When Sc4TeSe2 in Cmcm is calculated with DFT (r2SCAN), the E_form is -1.37 eV atom⁻¹. When LaCeF₆ in Amm2 is calculated with r2SCAN+U, the E_form is -4.48 eV atom⁻¹. When RaYCuCoO₅ in P4/nmm is calculated with r2SCAN+U, the E_form is -2.26 eV atom⁻¹. We ran DFT (r2SCAN) on Ca₅Zn₄Ga in P4/mmm and found that its E_form is -0.28 eV atom⁻¹. When In₃BiSe in P2₁/m is calculated with r2SCAN+rVV10, the E_form is -0.22 eV atom⁻¹. We ran DFT (r2SCAN) on CaLa₂Pt in R3m and found that its E_form is -0.61 eV atom⁻¹. When SrMn₄F₁₂ in Im-3m is calculated with r2SCAN+U, the E_form is -3.09 eV atom⁻¹. We ran DFT (r2SCAN) on K₃Sr₂RuO₆ in C2/m and found that its E_form is -2.00 eV atom⁻¹. When CrSnF₄ in I4₁md is calculated with r2SCAN+U, the E_form is -2.42 eV atom⁻¹. When Tb₅Pd₂In₄ in Pbam is calculated with DFT (r2SCAN), the E_form is -0.81 eV atom⁻¹. When Y₃Pt₄Zn₂ in C2/m is calculated with DFT (r2SCAN), the E_form is -1.07 eV atom⁻¹. When SrRh₂GeSi in I4mm is calculated with DFT (r2SCAN), the E_form is -0.92 eV atom⁻¹.